Calculated properties

Al9NbTi2 (C2/m), Ga substitutional on Al (Ga_Al) (site 1 of 4), 1 out of 18
functional: GGA-PBE
remark: doubtful: it relaxed to a cell whose proportions differ from the given one's by over 8%
density of states within about 0.4 eV of the Fermi energy: 0.362 states/eV per atom

Sn2V (Fddd)
functional: GGA-PBE
density of states within about 0.4 eV of the Fermi energy: 0.726 states/eV per atom

C14 Al2Hf, neutral B interstitial (B_i), 36-site supercell
functional: GGA-PBE
density of states within about 0.4 eV of the Fermi energy: 0.369 states/eV per atom

dhcp Al (P63/mmc)
functional: GGA-PBEsol
density of states within about 0.4 eV of the Fermi energy: 0.425 states/eV per atom